Computed values

r2SCAN with HSE06 band edges run on monoclinic Ag2MgSiSe3S (Cm), F_{Se} defect, site multiplicity 4, Wyckoff letter b, coordinates 0.11, 0.23, 0.71 finished: transition level above valence band (+1/-1) = 1.48 eV, transition level below conduction band (+1/-1) = 0.42 eV
DFT-HSE06 run on orthorhombic CaAlO(BO3) (Ccc2), H_{i} defect finished: transition level above valence band (+1/-1) = 4.48 eV, transition level below conduction band (+1/-1) = 2.10 eV
r2SCAN+rVV10 with HSE06 band edges run on chalcopyrite CuAlTe2, Eu_{Cu} defect (remark: further charges may be stable) finished: transition level above valence band (+1/0) = 1.80 eV, transition level below conduction band (+1/0) = 0.46 eV
DD-RSH-CAM run on KTP-type KGeO(PO4), substitutional vanadium impurity at the Ge site, crystallographic site 4a located at 0.13, 0.5, 0.56 finished: transition level above valence band (+1/0) = 2.09 eV, transition level below conduction band (+1/0) = 6.16 eV, transition level above valence band (0/-1) = 4.16 eV, transition level below conduction band (0/-1) = 4.10 eV
r2SCAN+rVV10 with HSE06 band edges run on orthorhombic ordered Mg0.5Zn0.5Se (Pmn21), Se_{i} defect finished: transition level above valence band (+1/0) = 0.53 eV, transition level below conduction band (+1/0) = 2.48 eV, transition level above valence band (0/-2) = 2.72 eV, transition level below conduction band (0/-2) = 0.29 eV
DFT-r2SCAN run on zincite (ZnO), S_{O}-Na_{Zn} complex (remark: Na_Zn–S_O(+5) can rearrange into a lower defect; the host may rearrange around Na_Zn–S_O(+5); Na_Zn–S_O(+5) may not be converged) finished: transition level above valence band (+5/+3) = -0.37 eV
r2SCAN with HSE06 band edges run on triclinic NaPr(SeO4)2 (P-1), O_{i} defect (remark: 4f levels left out) finished: transition level above valence band (+2/+1) = 0.44 eV, transition level below conduction band (+2/+1) = 5.34 eV, transition level above valence band (+1/0) = 2.26 eV, transition level below conduction band (+1/0) = 3.52 eV, transition level above valence band (0/-1) = 2.55 eV, transition level below conduction band (0/-1) = 3.23 eV
DFT-HSE06 run on NaBa3TaO6 (R-3c), Ta on Na's site finished: transition level above valence band (+1/0) = 4.32 eV, transition level below conduction band (+1/0) = 0.61 eV
DFT-HSE06 run on orthorhombic CaAg2SiSe4 (I222), Li_{Ca} defect finished: transition level above valence band (0/-1) = 0.02 eV, transition level below conduction band (0/-1) = 0.78 eV
r2SCAN with HSE06 band edges run on beta-Ga2O3, N_{i} defect (remark: further charges may be stable) finished: transition level above valence band (0/-1) = 3.84 eV, transition level below conduction band (0/-1) = 0.34 eV
DD-RSH-CAM run on monoclinic ordered AgAlTe1.5Se0.5 (C2), V_{Se} defect finished: transition level above valence band (+2/0) = 0.54 eV, transition level below conduction band (+2/0) = 1.93 eV, transition level above valence band (0/-1) = 1.64 eV, transition level below conduction band (0/-1) = 0.84 eV, transition level above valence band (-1/-2) = 2.08 eV, transition level below conduction band (-1/-2) = 0.40 eV
r2SCAN with HSE06 band edges run on Ca2B6O11 (P21/c), Be on B's site, site 4e at 0.01 0.25 0.99 (remark: further charges may be stable) finished: transition level above valence band (0/-1) = 2.20 eV, transition level below conduction band (0/-1) = 5.32 eV
r2SCAN with HSE06 band edges run on spinel Y2MgS4, Li_{Mg} defect (remark: further charges may be stable) finished: transition level above valence band (+3/-1) = 0.32 eV, transition level below conduction band (+3/-1) = 2.47 eV
DFT-HSE06 run on InAlAs2 (R3m), Mg on In's site finished: transition level above valence band (0/-1) = 0.04 eV, transition level below conduction band (0/-1) = 1.34 eV
DD-RSH-CAM run on h-BN (P63/mmc), Al on B's site (remark: further charges may be stable) finished: transition level above valence band (+1/0) = 0.65 eV, transition level below conduction band (+1/0) = 6.09 eV, transition level above valence band (0/-2) = 5.80 eV, transition level below conduction band (0/-2) = 0.93 eV
r2SCAN+rVV10 with HSE06 band edges run on monoclinic SbAs3Se6 (P21/m), V_{As} defect, crystallographic site 2e, x/a = 0.59, y/b = 0.25, z/c = 0.63 finished: transition level above valence band (+1/-3) = 0.32 eV, transition level below conduction band (+1/-3) = 0.62 eV
r2SCAN+rVV10 with HSE06 band edges run on orthorhombic Mg2CdSeS2 (Cmc21), H_{i} defect finished: transition level above valence band (+1/-1) = 2.22 eV, transition level below conduction band (+1/-1) = 1.22 eV
r2SCAN+rVV10 with HSE06 band edges run on monoclinic AgGaTeSe (Cc), Ga_{Ag} defect (remark: further charges may be stable) finished: transition level above valence band (+2/0) = 0.72 eV, transition level below conduction band (+2/0) = 0.57 eV
DFT-HSE06 run on rhombohedral Mg3TeO6 (R-3), O_{i} defect finished: transition level above valence band (+2/+1) = 0.77 eV, transition level below conduction band (+2/+1) = 4.33 eV, transition level above valence band (+1/0) = 1.15 eV, transition level below conduction band (+1/0) = 3.95 eV, transition level above valence band (0/-2) = 3.48 eV, transition level below conduction band (0/-2) = 1.62 eV
DD-RSH-CAM run on tetragonal CuZn2AlTe4 (I-42m), Co_{Zn} defect finished: transition level above valence band (0/-1) = 2.55 eV, transition level below conduction band (0/-1) = 0.19 eV
DFT-HSE06 run on rhombohedral Sr2CuO2Br (R-3m), H_{i} defect finished: transition level above valence band (+1/0) = 2.42 eV, transition level below conduction band (+1/0) = 1.77 eV, transition level above valence band (0/-1) = 2.64 eV, transition level below conduction band (0/-1) = 1.55 eV
DD-RSH-CAM run on monoclinic Ge2SiO6 (C2/c), V_{O} defect, 8f (0.25, 0.05, 0.71) (remark: further charges may be stable) finished: transition level above valence band (+2/0) = 3.58 eV, transition level below conduction band (+2/0) = 5.45 eV
r2SCAN+rVV10 with HSE06 band edges run on rhombohedral HgIn4As4Se (R3m), Hg_{In} defect, crystallographic site 3a located at 0, 0, 0.6 finished: transition level above valence band (0/-1) = 0.03 eV, transition level below conduction band (0/-1) = 0.27 eV
DFT-r2SCAN run on monoclinic ZrO2, Si_{Zr} defect (remark: some electrons of Si_Zr(-2) may be the host's own) finished: transition level above valence band (-1/-2) = 4.20 eV
DFT-HSE06 run on InGa2Sb3 (Cc), C on Sb's site, site 4a at 0.37 0.41 0.11 finished: transition level above valence band (0/-1) = 0.01 eV, transition level below conduction band (0/-1) = 0.63 eV
DFT-HSE06 run on ZnRh2O4 spinel, substitutional vanadium impurity at the Rh site (remark: further charges may be stable) finished: transition level above valence band (+1/0) = 0.75 eV, transition level below conduction band (+1/0) = 2.15 eV
DFT-HSE06 run on wurtzite-derived Mg2PN3, S_{N} defect, site multiplicity 8, Wyckoff letter b, coordinates 0.14, 0.2, 0.55 finished: transition level above valence band (+1/-1) = 3.38 eV, transition level below conduction band (+1/-1) = 1.69 eV
DD-RSH-CAM run on triclinic CaGe2O5, V_{O} defect, Wyckoff position 2i (0.07, 0.93, 0.25) (remark: further charges may be stable) finished: transition level above valence band (+2/0) = 4.49 eV, transition level below conduction band (+2/0) = 1.87 eV, transition level above valence band (0/-2) = 5.41 eV, transition level below conduction band (0/-2) = 0.94 eV
DFT-HSE06 run on orthorhombic La2SiO4Se (Pbcm), V_{Si} defect finished: transition level above valence band (-3/-4) = 0.65 eV, transition level below conduction band (-3/-4) = 3.11 eV
r2SCAN with HSE06 band edges run on MgSeO3 (Pnma), F on O's site, site 8d at 0.18 0.08 0.36 finished: transition level above valence band (+1/0) = 2.42 eV, transition level below conduction band (+1/0) = 3.20 eV, transition level above valence band (0/-1) = 3.65 eV, transition level below conduction band (0/-1) = 1.96 eV
DFT-HSE06 run on orthorhombic GaTeCl (Pnnm), Te_{i} defect (remark: further charges may be stable) finished: transition level above valence band (+4/+3) = 0.18 eV, transition level below conduction band (+4/+3) = 2.85 eV, transition level above valence band (+3/+2) = 0.21 eV, transition level below conduction band (+3/+2) = 2.81 eV, transition level above valence band (+2/0) = 0.90 eV, transition level below conduction band (+2/0) = 2.13 eV
r2SCAN+rVV10 with HSE06 band edges run on Ac3Si2S8I (C2/c), Zr on Ac's site, site 8f at 0.2 0.38 0.68 finished: transition level above valence band (+1/0) = 2.06 eV, transition level below conduction band (+1/0) = 1.95 eV, transition level above valence band (0/-1) = 3.15 eV, transition level below conduction band (0/-1) = 0.86 eV